Simulation summary

Crystal; Case; Method; Remark; Result
HF adsorbed on the hydroxylated monoclinic HfO₂ (-111) surface (2.3 terminal OH/nm² and 2.3 bridging OH/nm²); molecular adsorption, coverage 0.76 nm⁻²; RPBE-D3//r2SCAN+rVV10; "not checked against measurements; at best metastable, as a reacted form is lower in r2SCAN+rVV10"; adsorption energy (negative if bound) -0.44 eV
HI adsorbed on Mo/N-terminated β-Mo2N(001); -; RPBE//rev-vdW-DF2; the same calculation in rev-vdW-DF2 missed its lab check; adsorption energy (negative if bound) -0.15 eV
C(CH₂CH₃)CH₂CH₂CH₂CH ring adsorbed on Ru(10-15); -; optB88-vdW//rev-vdW-DF2; the same calculation in rev-vdW-DF2 missed its lab check; "adsorption energy (negative if bound) -2.10 eV; formation energy (against CH4(g) and H2(g)) 3.77 eV"
HCl adsorbed on amorphous Al2O3 with 7.2 OH per nm²; coverage 0.90 per nm², intact; ωB97M-V//r2SCAN+rVV10; "not checked against measurements; one small patch, and a learned potential made the glass; the surface is metastable, as it has a lower form; at best metastable, as a reacted form is lower in r2SCAN+rVV10"; adsorption energy (negative if bound) -0.47 eV
tricarbonyl(1,3-cyclohexadiene)ruthenium adsorbed on bare RuAl(110); molecular adsorption, coverage 1.00 nm⁻²; r2SCAN+rVV10; this method missed its lab check; adsorption energy (negative if bound) -4.47 eV
(CH₃)₃CNH₂ surface species on an Al₃Ta(110) slab with aluminum termination; -; r2SCAN+rVV10//rev-vdW-DF2; the same calculation in rev-vdW-DF2 missed its lab check; "adsorption energy (negative if bound) -1.26 eV; formation energy (against CH4(g), NH3(g) and H2(g)) 1.67 eV"
MoO₂Cl₂ adsorbate on θ-TaN(0001) with 100% NH occupancy of the next N layer sites; molecular adsorption, coverage 1.12 nm⁻²; rev-vdW-DF2; "not checked against measurements; an idealized termination"; adsorption energy (negative if bound) -0.75 eV
SiCl3N(CH3)2 adsorbed on Si-terminated ZrSi2(021) (axes c < a < b); -; rev-vdW-DF2; this method missed its lab check; "adsorption energy (negative if bound) -0.68 eV; formation energy (against CH4(g), NH3(g), SiH4(g), HCl(g) and H2(g)) -1.77 eV"